Computed values

| compound | space group | case | theory | remark | calculated VBM–CBM gap [eV] | measured |
|---|---|---|---|---|---|---|
| Co3Zn2Sn | P-3m1 | - | hybrid DFT (HSE06) | - | 0.0 | - |
| orthorhombic TaSi$_{2}$ | Pnma | - | hybrid DFT (HSE06) | - | 0.0 | TaSi2 (P6222): band gap 0 eV (a metal, no gap) |
| triclinic ScPS$_{2}$Se$_{2}$ | P1 | - | TASK | - | 1.7 | - |
| tetragonal Hf$_{3}$FeRh$_{2}$ | P4/mmm | - | WC | - | 0.0 | - |
| tetragonal AgLiCdSiS$_{4}$ | I-4 | - | DFT-PBEsol | - | 1.7 | - |
| triclinic C$_{10}$H$_{10}$O$_{4}$S$_{2}$ | P-1 | at 4 gigapascals | DD-r2SCANH | - | 4.7 | - |
| tetragonal VZrCN | P4mm | - | optB88-vdW | - | 0.0 | - |
| NaHg2GaS4 | I-42m | - | N12-SX | - | 1.8 | - |
| tetragonal WCo$_{4}$Ti$_{5}$ | P4/mmm | - | DFT (r2SCAN) | - | 0.0 | - |
| tetragonal SmCuGe | P4/nmm | - | hybrid DFT (HSE06) | not the ground state | 0.0 | - |
| rhombohedral KPF$_{6}$ | R-3 | applied [0001]–[11-20] shear of +3.6% | HISS | doubtful: the cell may not be fully relaxed | 11.4 | - |
| orthorhombic Ni$_{2}$AgSn | Ama2 | at 4 gigapascals | hybrid DFT (HSE06) | - | 0.0 | - |